Computed values

We ran AM05 on Pt3Zn (Pm-3m) (in the Ag3Zn lattice) and found that its frequency of the lowest Γ-point optical mode (negative values denote imaginary frequencies) is 85.30 cm⁻¹.
We ran GGA-PBEsol on TiMo (Cmmm) (shear strain of +2.25% between the [100] and [010] directions) and found that its frequency of the lowest Γ-point optical mode (negative values denote imaginary frequencies) is 174.8 cm⁻¹.
When Al2NP (P3m1) is calculated with DFT-LDA, the frequency of the lowest Γ-point optical mode (negative values denote imaginary frequencies) is 146.8 cm⁻¹.
When Mg6WSO12 (R-3) is calculated with GGA-PBEsol, the frequency of the lowest Γ-point optical mode (negative values denote imaginary frequencies) is 149.1 cm⁻¹.
When a sheet of CdSe is calculated with optB88-vdW, the frequency of the lowest Γ-point optical mode (negative values denote imaginary frequencies) is 83.14 cm⁻¹.
We ran r²SCAN+rVV10 on Bi5Sb3 (R3m) and found that its frequency of the lowest Γ-point optical mode (negative values denote imaginary frequencies) is 30.52 cm⁻¹.
We ran PET-OMat-S (machine-learned potential) on MoTi3Nb2N6 (P4/mmm) and found that its frequency of the lowest Γ-point optical mode (negative values denote imaginary frequencies) is -207.6 cm⁻¹.
When ordered Ge0.1Si0.9 (R3m) is calculated with PET-OMAD-S (machine-learned potential), the frequency of the lowest Γ-point optical mode (negative values denote imaginary frequencies) is 64.14 cm⁻¹.
When tantalum phosphide (TaP) (P-6m2) is calculated with r²SCAN, the frequency of the lowest Γ-point optical mode (negative values denote imaginary frequencies) is 321.4 cm⁻¹.
We ran GGA-PBEsol on GaInY2N4 (P2/m) and found that its frequency of the lowest Γ-point optical mode (negative values denote imaginary frequencies) is -44.03 cm⁻¹, its average electronic part of the relative permittivity is 9.039 and its long-wavelength index of refraction (isotropic average) is 3.006.
When ordered Rb0.5Li0.5Au (P4/mmm) is calculated with GGA-PBEsol, the frequency of the lowest Γ-point optical mode (negative values denote imaginary frequencies) is 49.34 cm⁻¹.
We ran PET-MAD-S 1.6+D3(BJ) (machine-learned potential) on ZrSnS4 (P2/m) (at 1.5 GPa) and found that its frequency of the lowest Γ-point optical mode (negative values denote imaginary frequencies) is 62.46 cm⁻¹.